| Compound | Space group | System | Method | Remark | Result |
|---|---|---|---|---|---|
| NbO2 | Cmcm | - | PBEsol+DMFT | - | largest long-lived d-shell local moment in the paramagnetic state 0.320 μB; largest unscreened (instantaneous) d-shell local moment 1.522 μB; mass enhancement m*/m 1.282 |
| hexagonal Zr<sub>3</sub>MnAl<sub>3</sub>Si<sub>2</sub> | P-62m, no. 189 | (10-10) face, d<sub>slab</sub> = 5.7 Å | PBEsol+DMFT | - | largest long-lived d-shell local moment in the paramagnetic state 0.798 μB; largest unscreened (instantaneous) d-shell local moment 2.020 μB; mass enhancement m*/m 1.319 |
| cubic Fe<sub>3</sub>Pt | Pm-3n, no. 223 | neutral V<sub>Pt</sub> center, simulation box of 32 atoms | PBEsol+DMFT | - | largest long-lived d-shell local moment in the paramagnetic state 2.494 μB; largest unscreened (instantaneous) d-shell local moment 2.757 μB |
| A15 Ti<sub>3</sub>Au | - | Zr<sub>Au</sub> center, x_Zr = 25% | PBEsol+DMFT | - | largest long-lived d-shell local moment in the paramagnetic state 0.232 μB; largest unscreened (instantaneous) d-shell local moment 1.673 μB |
| tetragonal TiVN | P4/nmm, no. 129 | (100) face, d<sub>slab</sub> = 6.0 Å | PBEsol+DMFT | - | largest long-lived d-shell local moment in the paramagnetic state 0.818 μB; largest unscreened (instantaneous) d-shell local moment 2.137 μB; mass enhancement m*/m 1.575 |
| tetragonal Hf<sub>3</sub>Cr<sub>2</sub>N<sub>5</sub> | I4/mmm, no. 139 | (001) face, d<sub>slab</sub> = 10.9 Å | PBEsol+DMFT | - | largest long-lived d-shell local moment in the paramagnetic state 3.073 μB; largest unscreened (instantaneous) d-shell local moment 3.353 μB |
| gamma2-Mn5Al8 | R3m | Cr substituting for Al (next to 9 Al and 3 Mn), 1 in 16 | PBEsol+DMFT | - | largest long-lived d-shell local moment in the paramagnetic state 2.149 μB; largest unscreened (instantaneous) d-shell local moment 2.805 μB |
| α-NiMoO4 | C2/m | Ga substituting for Ni (site 1 of 2), 1 in 4 | PBEsol+DMFT | - | largest long-lived d-shell local moment in the paramagnetic state 1.841 μB; largest unscreened (instantaneous) d-shell local moment 1.897 μB |
| monoclinic W<sub>2</sub>VSnS<sub>8</sub> | Cm, no. 8 | Ta<sub>W</sub> center (site 1 of 2), 1 out of 4 | PBEsol+DMFT | - | largest long-lived d-shell local moment in the paramagnetic state 0.705 μB; largest unscreened (instantaneous) d-shell local moment 1.932 μB |
| monoclinic Li<sub>2</sub>MnBr<sub>5</sub> | Cm, no. 8 | Ti<sub>Mn</sub> center, 1 out of 4 | PBEsol+DMFT | - | largest long-lived d-shell local moment in the paramagnetic state 4.625 μB; largest unscreened (instantaneous) d-shell local moment 4.668 μB |
| orthorhombic TiCoP | Pnma, no. 62 | (010) face, d<sub>slab</sub> = 3.5 Å | PBEsol+DMFT | - | largest long-lived d-shell local moment in the paramagnetic state 0.196 μB; largest unscreened (instantaneous) d-shell local moment 1.603 μB; mass enhancement m*/m 1.295 |
| tetragonal MnGaGe | I4/mmm, no. 139 | (100) face, d<sub>slab</sub> = 7.8 Å | PBEsol+DMFT | - | largest long-lived d-shell local moment in the paramagnetic state 3.410 μB; largest unscreened (instantaneous) d-shell local moment 3.575 μB |
| cubic FeAl | Pm-3m, no. 221 | Ir<sub>Al</sub> center, 1 out of 16 | PBEsol+DMFT | - | largest long-lived d-shell local moment in the paramagnetic state 0.592 μB; largest unscreened (instantaneous) d-shell local moment 1.764 μB |
| hexagonal TiRhAs | P-62m, no. 189 | (10-10) face, d<sub>slab</sub> = 5.6 Å | PBEsol+DMFT | - | largest long-lived d-shell local moment in the paramagnetic state 0.369 μB; largest unscreened (instantaneous) d-shell local moment 1.623 μB; mass enhancement m*/m 1.280 |
| delafossite CuInO2 | R-3m | Pd substituting for Cu, 1 in 7 | PBEsol+DMFT | - | largest long-lived d-shell local moment in the paramagnetic state 0.616 μB; largest unscreened (instantaneous) d-shell local moment 0.878 μB |
| elpasolite K<sub>2</sub>NaCrF<sub>6</sub> | - | (110) face, d<sub>slab</sub> = 5.8 Å | PBEsol+DMFT | - | largest long-lived d-shell local moment in the paramagnetic state 2.922 μB; largest unscreened (instantaneous) d-shell local moment 3.005 μB |
| cubic ScTiMn<sub>4</sub> | F-43m, no. 216 | neutral Sc<sub>Ti</sub> center, simulation box of 24 atoms | PBEsol+DMFT | - | largest long-lived d-shell local moment in the paramagnetic state 0.776 μB; largest unscreened (instantaneous) d-shell local moment 2.210 μB |
| Ni3In | P63/mmc | Mg substituting for Ni, 1 in 18 | PBEsol+DMFT | - | largest long-lived d-shell local moment in the paramagnetic state 0.175 μB; largest unscreened (instantaneous) d-shell local moment 1.008 μB |
| orthorhombic TaRhZn<sub>2</sub> | Cmm2, no. 35 | - | PBEsol+DMFT | - | largest long-lived d-shell local moment in the paramagnetic state 0.000 μB; largest unscreened (instantaneous) d-shell local moment 1.165 μB; mass enhancement m*/m 1.022 |
| ZrPdSi | Pnma | - | PBEsol+DMFT | - | largest long-lived d-shell local moment in the paramagnetic state 0.020 μB; largest unscreened (instantaneous) d-shell local moment 0.796 μB |
| tetragonal TiAu<sub>4</sub> | I4/m, no. 87 | (101) face, d<sub>slab</sub> = 6.7 Å | PBEsol+DMFT | - | largest long-lived d-shell local moment in the paramagnetic state 0.455 μB; largest unscreened (instantaneous) d-shell local moment 1.705 μB; mass enhancement m*/m 1.306 |
| trigonal Mn<sub>2</sub>RuC<sub>6</sub>N<sub>6</sub> | P-31m, no. 162 | - | PBEsol+DMFT | - | largest long-lived d-shell local moment in the paramagnetic state 4.769 μB; largest unscreened (instantaneous) d-shell local moment 4.793 μB |
| orthorhombic CrSCl | Pmmn, no. 59 | - | PBEsol+DMFT | - | largest long-lived d-shell local moment in the paramagnetic state 3.124 μB; largest unscreened (instantaneous) d-shell local moment 3.321 μB |
| tetragonal FePt<sub>4</sub>Pd<sub>4</sub> | I4/mmm, no. 139 | - | PBEsol+DMFT | - | largest long-lived d-shell local moment in the paramagnetic state 2.966 μB; largest unscreened (instantaneous) d-shell local moment 3.096 μB |
| TiMo3C2N2 | P3m1 | neutral Ti-on-Mo antisite (site 1 of 3), 32-atom cell | PBEsol+DMFT | - | largest long-lived d-shell local moment in the paramagnetic state 0.191 μB; largest unscreened (instantaneous) d-shell local moment 1.729 μB |
| hcp Fe | - | Ge<sub>Fe</sub> center, 1 out of 36 | PBEsol+DMFT | - | largest long-lived d-shell local moment in the paramagnetic state 1.729 μB; largest unscreened (instantaneous) d-shell local moment 2.396 μB |
| Ta2CrSe4Te2 | P3m1 | - | PBEsol+DMFT | not the ground state | largest long-lived d-shell local moment in the paramagnetic state 1.096 μB; largest unscreened (instantaneous) d-shell local moment 2.415 μB |
| NiCu | - | (001) film, about 12 Å thick | PBEsol+DMFT | - | largest long-lived d-shell local moment in the paramagnetic state 0.713 μB; largest unscreened (instantaneous) d-shell local moment 1.022 μB; mass enhancement m*/m 4.106 |
| trigonal Fe<sub>2</sub>Al | P-3m1, no. 164 | (0001) face, d<sub>slab</sub> = 10.2 Å | PBEsol+DMFT | - | largest long-lived d-shell local moment in the paramagnetic state 2.308 μB; largest unscreened (instantaneous) d-shell local moment 2.540 μB |
| NiTa2S6 | C2/m | sheet, 2 layers | PBEsol+DMFT | - | largest long-lived d-shell local moment in the paramagnetic state 0.000 μB; largest unscreened (instantaneous) d-shell local moment 0.983 μB; mass enhancement m*/m 1.024 |
| tetragonal GdCo<sub>9</sub>Si<sub>2</sub> | I4<sub>1</sub>/amd, no. 141 | Mn<sub>Co</sub> center (12-fold site), 1 out of 18 | PBEsol+DMFT | - | largest long-lived d-shell local moment in the paramagnetic state 2.891 μB; largest unscreened (instantaneous) d-shell local moment 3.197 μB |
| orthorhombic Fe<sub>5</sub>Pt<sub>2</sub>Ni | Pbam, no. 55 | neutral V<sub>Ni</sub> center, simulation box of 32 atoms | PBEsol+DMFT | - | largest long-lived d-shell local moment in the paramagnetic state 2.489 μB; largest unscreened (instantaneous) d-shell local moment 2.752 μB |